ordered InTe0.5Se0.5 in R3m, No. 160 by r2SCAN+D3(BJ) (remark: doubtful: it includes the strain energy of another functional's geometry) → formation energy from the elements -0.5 eV per atom
ordered WGe0.5Si1.5, (010) surface slab, ~12 Å slab cut parallel to the {110} planes of the tetragonal parent structure by GGA-PBE → cell parameter a 4.607 Å, b-axis lattice constant 7.971 Å, mean nearest-neighbour distance 2.559 Å, thickness between the outermost atoms 9.844 Å
K, (110) surface slab, slab thickness of about 11 Å by GGA-PBE → workfunction 2.4 eV
B20 MnSi, (001) surface plane, 6.7 Å thick film by LDA (remark: doubtful: it includes the strain energy of another functional's geometry) → surface energy γ 2.8 J m-2
MnBi in P6_3/mmc, No. 194, (11-20) surface plane, 6.3 Å thick film by PET-OMat-S (machine-learned potential) → surface energy γ 0.8 J m-2
β-Ge3N4 in P6_3/m, No. 176, neutral vacancy on the N sublattice (VN) (site 2 of 2), 28 atoms per supercell by GGA-PBE (remark: doubtful) → M_tot per cell 0.481 μB, largest local spin magnetic moment μ_spin 0.031 μB
K2Hg7 in P-3m1, No. 164 by optB86b-vdW → theoretical energy band gap 0.0 eV
ordered PtCd0.5Zn0.5, (110) surface slab, slab thickness of about 8 Å by r²SCAN → electronic DOS in a window of about ±0.2 eV centered on the Fermi energy 0.317 states/eV per atom
HfFeSi in Pnma, No. 62, (010) surface plane, 3.9 Å thick film by r²SCAN (remark: doubtful) → electronic DOS in a window of about ±0.2 eV centered on the Fermi energy 0.990 states/eV per atom
rock-salt ZnO in Fm-3m, No. 225, (001) surface plane, 10.8 Å thick film by GGA-PBE → EA 4.5 eV [lab value: ZnO (P63mc): electron affinity = 4.3 eV (n-type)]
Si5GeC2Sn2 in Imm2, No. 44 by GGA-PBEsol (remark: doubtful: the cell and its end members may not have kept one structure) → ΔH_mix relative to Si5Ge3Sn2 (Imm2) and Si5C3Sn2 (Imm2) -39.81 meV per atom
6H-ZnS in P63mc, (10-10) surface, 7.8 Å film by HSE06@PBE → EA 3.9 eV [lab value: ZnS (phase not stated): electron affinity = 3.9 eV (300 K)]
rock-salt ThN in Fm-3m, (001) surface, 12.8 Å film by r2SCAN+rVV10 → workfunction 2.4 eV [lab value: ThN (Fm-3m): work function = 3.1 eV]
GeBi2Sb2Te7 in P3m1, No. 156, neutral vacancy on the Bi sublattice (VBi) (site 1 of 2), 48-atom supercell, referenced to the pure elements by rVV10 → ΔEf 2.2 eV
TiCu, (11-20) surface slab, thickness ≈ 8 Å, Nb substituted for the outermost Ti by GGA-PBE → mean nearest-neighbour distance 2.521 Å, thickness between the outermost atoms 6.766 Å
SrIn2P2 in P63/mmc by LDA → theoretical E_gap (HOMO-LUMO) 0.000 eV
Bi2Pd in I4/mmm, No. 139, atomically thin sheet, 1L by vdW-DF-cx → workfunction 3.6 eV
wolframite-type ScTaO4 in P2/c, neutral Ta-on-Sc antisite, 24-atom cell by RPBE → theoretical largest eigenvalue gap in the neighborhood of the Fermi level 3.609 eV, theoretical E_gap (HOMO-LUMO) 0.000 eV
Ga3BAs4 in P-43m, No. 215 by r²SCAN → conduction-band effective mass 0.22 m_e
portlandite (CaH2O2) by PBE0@PBE → theoretical energy band gap 6.9 eV
ScP in P63/mmc by GGA-PBEsol → electronic DOS in a window of about ±0.2 eV centered on the Fermi energy 0.155 states/eV per atom
CaPbTi2O6 in P4/mmm, No. 123 by GGA-PBE → cell parameter a 3.922 Å, lattice parameter c 7.857 Å, density 6.030 g/cm3, mean nearest-neighbour distance 2.110 Å, average distance between Ca and its 12 nearest neighbours 2.733 Å
LaB6 in Pm-3m, No. 221, (110) surface plane, 5.8 Å thick film by r²SCAN → theoretical energy band gap 0.0 eV
Ta2CrWN4 in Pm, No. 6 by MS2 → theoretical energy band gap 0.0 eV
TiNi2Al3 in P-3m1, No. 164 by GGA-PBEsol (remark: doubtful: it includes the strain energy of another functional's geometry) → formation energy from the elements -0.3 eV per atom
Al7P6As in Cm, No. 8, neutral vacancy on the Al sublattice (VAl) (site 3 of 7), 42 atoms per supercell by r2SCAN+rVV10 (remark: doubtful: the moment doesn't fit the electron count, so bands are partly filled on this k-mesh) → theoretical largest eigenvalue gap in the neighborhood of the Fermi level 1.189 eV, theoretical E_gap (HOMO-LUMO) 0.000 eV
ordered Sc0.5In0.5N in R-3m, No. 166 by GGA-PBEsol → theoretical energy band gap 1.8 eV
corundum-type In2O3, neutral H at an interstitial site (H(i)), supercell of 40 atoms, under oxygen-rich conditions by GGA-PBEsol → ΔEf 0.5 eV
ordered In0.5Ga0.5Sb in Cm, No. 8 by GGA-PBE → volume 26 Å³/atom
ZrCrCN in P3m1, (11-20) surface, 4.5 Å film by GGA-PBEsol → magnetic moment per atom 0.1 μB per atom
orthorhombic CsPbBr3 in Pnma, No. 62, (010) surface plane, 4.5 Å thick film by PBE+D3 (remark: doubtful: it includes the strain energy of another functional's geometry) → surface energy γ 0.2 J m-2
CaPbF4 in P2_1/m, No. 11, O substituting for F (OF) (site 1 of 4), dopant: O, 6.25% by GGA-PBEsol → M_tot per cell 1 μB, largest local spin magnetic moment μ_spin 0.345 μB